Calculated properties

1. cubic YF3 in Pm-3m, no. 221: PET-OMAD-S (machine-learned potential) bulk modulus B_0 75 GPa
2. antiperovskite Sc3InN: DFT-r2SCAN bulk modulus B_0 113 GPa
3. SnHfO4 in Cmmm: DFT-PBEsol bulk modulus B_0 201 GPa
4. orthorhombic MgNiZn in Imma, no. 74: SevenNet-l3i5 (machine-learned potential) bulk modulus B_0 103 GPa